{"formula": "monoclinic Ta2O4TeI", "sg": "Pm, monoclinic", "xc": "mBJ", "computed E_g^dir − E_g (mBJ) [eV]": 0.01}
{"formula": "CrSbO4", "sg": "I41md", "xc": "mBJ", "computed E_g^dir − E_g (mBJ) [eV]": 0.45}
{"formula": "rhombohedral RbTlO2", "sg": "R-3m, rhombohedral", "xc": "mBJ", "computed E_g^dir − E_g (mBJ) [eV]": 0.11}
{"formula": "tetragonal CuIn5Po8", "sg": "P-42m, tetragonal", "xc": "mBJ", "computed E_g^dir − E_g (mBJ) [eV]": 0.00}
{"formula": "orthorhombic YAcO2Cl2", "sg": "Imma, orthorhombic", "xc": "mBJ", "computed E_g^dir − E_g (mBJ) [eV]": 0.11}
{"formula": "tetragonal CsLi3Cd2Te4", "sg": "I-4m2, tetragonal", "xc": "mBJ", "computed E_g^dir − E_g (mBJ) [eV]": 0.00}
{"formula": "monoclinic RhAs2 (rhodium diarsenide)", "sg": "P21/c, monoclinic", "xc": "mBJ", "computed E_g^dir − E_g (mBJ) [eV]": 0.04}
{"formula": "CuGe4P3", "sg": "P2221", "xc": "mBJ", "computed E_g^dir − E_g (mBJ) [eV]": 0.00}
{"formula": "orthorhombic K2NiP2", "sg": "Cmcm, orthorhombic", "xc": "mBJ", "computed E_g^dir − E_g (mBJ) [eV]": 0.06}
{"formula": "SrGeTeO6", "sg": "P312", "xc": "mBJ", "computed E_g^dir − E_g (mBJ) [eV]": 0.18}
{"formula": "hexagonal KCuSe", "sg": "P63/mmc, hexagonal", "xc": "mBJ", "computed E_g^dir − E_g (mBJ) [eV]": 0.00}
{"formula": "tetragonal Ta4Co5As5", "sg": "I-4, tetragonal", "xc": "mBJ", "computed E_g^dir − E_g (mBJ) [eV]": 0.03}
{"formula": "monoclinic CsHg2Br5", "sg": "P21/m, monoclinic", "xc": "mBJ", "computed E_g^dir − E_g (mBJ) [eV]": 0.06}
{"formula": "trigonal RbTl2Br3", "sg": "P-3m1, trigonal", "xc": "mBJ", "computed E_g^dir − E_g (mBJ) [eV]": 0.00}
{"formula": "KLuW2O8", "sg": "C2/c", "xc": "mBJ", "computed E_g^dir − E_g (mBJ) [eV]": 0.03}
{"formula": "orthorhombic Rb2NiP2", "sg": "Cmcm, orthorhombic", "xc": "mBJ", "computed E_g^dir − E_g (mBJ) [eV]": 0.11}
{"formula": "hafnon (hafnium orthosilicate)", "xc": "mBJ", "computed E_g^dir − E_g (mBJ) [eV]": 0.31}
{"formula": "rhombohedral KCd4P3", "sg": "R-3m, rhombohedral", "xc": "mBJ", "computed E_g^dir − E_g (mBJ) [eV]": 0.00}
{"formula": "monoclinic Rb2ScSbSe4", "sg": "P2/m, monoclinic", "xc": "mBJ", "computed E_g^dir − E_g (mBJ) [eV]": 0.13}
{"formula": "tetragonal Cs2PtI4Cl2", "sg": "I4/mmm, tetragonal", "xc": "mBJ", "computed E_g^dir − E_g (mBJ) [eV]": 0.27}